[ωB97M-V//r²SCAN+rVV10] amorphous AlOF, ligand transfer F* + GeCl4 → Cl* + GeFCl3, which hands Cl to a top Al atom (originally bonded to 4 F and 2 O), 1.39 nm² slab cell (remark: not checked against measurements; one site of one small amorphous model; the starting site has a lower form): pre-reaction adsorption energy, negative for a bound state = -0.56 eV, ΔEr from isolated reactants to desorbed products = 0.38 eV, energy change from the separated reactants to the products as adsorbed, desorption not included = -0.61 eV, energy to desorb the gaseous product = 0.99 eV
[PBEsol on r²SCAN+rVV10 geometries] free-standing (100) slab of polar orthorhombic (Pca21) HfO₂ with 6 cation layers, top and bottom surfaces each with 2 adsorbed H₂O per 25 Å² cell, polar direction c (remark: the same calculation in r2SCAN+rVV10 missed its lab check; the bare film is only metastable): binding energy per adsorbed H₂O relative to the pristine film (negative for favorable binding) = -1.426 eV
[HSE06 on r²SCAN geometries] a-GaZnO (Ga:Zn = 2:1), Ga atom (bonded to 4 O; 3.11 Å from the defect) at interstitial H (charge -1; as H on metal; nearest metals Ga at 1.5 Å, Ga at 2.5 Å, Ga at 2.8 Å, Ga at 3.0 Å and Ga at 3.1 Å) (remark: such values missed their lab check; a learned potential made the glass; usually not the lowest form at this charge): ⁷¹Ga C_Q = -14.8 MHz
[LAK ΔSCF on r²SCAN geometries] amorphous oxide with a metal composition of In:Ga:Zn = 1:2:1, O atom (neighbours Ga at 1.83 Å (which has 4 O), Ga at 1.87 Å (4 O), Zn at 1.93 Å (4 O)), pristine, quenched model 7 (remark: not checked against measurements; a learned potential made the glass): O 1s core-level binding energy shift relative to the O average in the defect-free film = 0.93 eV
[DFT-r2SCAN] polar orthorhombic (Pca21) Hf0.5Zr0.5O2 with Ge on 6.25% of the cation sites and Ti on 6.25% of the cation sites, stress-free, one quasi-random Hf14Zr14Ge2Ti2O64 cell, uniform polarization reversal with the polar and spacer layers swapping roles (remark: not checked against measurements; another path to the same state is lower): ferroelectric switching energy barrier = 13.8 meV per formula unit
[DFT-r2SCAN] substitutional N on the O site near the interface of SiO₂ on the polar faces of GaN, interface 2, GaN (0001̄) (N face)/amorphous SiO₂, d = 6.0 Å into the SiO₂, site bonded to 2 Si atoms (remark: one site in one model; the same calculation in HSE06 missed its lab check): E(0/-1) − EV, with EV of GaN = 2.27 eV
[DFT-HSE06] alpha-aluminum(III) oxide [R3̄c], Hf–N complex (Hf_Al–N_O), most favourable atomic arrangement for each defect charge (remark: the supercell may bias an open shell's anisotropy; not checked against measurements): dE_f/dε_∥ ((001) biaxial strain, tension positive, charge state -1, EF = E_VBM) = -512 meV/%, dE_f/dε for uniaxial stress ∥ [100] (ε > 0 in tension, q = -1, EF = E_VBM, min. over orientations) = -201 meV/%, formation energy change per unit tensile strain under [100] uniaxial stress, highest value over orientations, q = -1, EF at the valence band maximum = -144 meV/%
[DD-PBE0 on HSE06 geometries] 4H-carborundum, Be–Be complex (Be_Si–Be_Si), 4H polytype, charge -1, spin 1/2, on the hexagonal site of Si and the hexagonal site of Si, about C1 symmetry, nucleus: Si with 4 C at 1.84 to 1.93 Å, 1.87 Å from the atom with the most spin: spin density integrated over the atom's Voronoi cell = 0.005 electrons